{"formula": "ordered Ge0.625Si0.375", "sg": "P3m1", "xc": "DFT (PBEsol)", "computed lowest direct bandgap [eV]": 0.190}
{"formula": "β-MoSi2", "sg": "P6222", "case": "+1% biaxial strain in the (0001) plane", "xc": "DFT (PBE)", "min. optical phonon freq. at Γ (imag. as negative) [cm-1]": 189.3}
{"formula": "tetragonal WSi2", "sg": "I4/mmm", "xc": "PBE+SOC", "average DOS within approximately ±0.2 eV of the Fermi level [states/eV per atom]": 0.090}
{"formula": "SnGeTe2", "sg": "P4/mmm", "case": "+1% biaxial strain in the (001) plane", "xc": "DFT-LDA", "computed energy band gap [eV]": 0.00}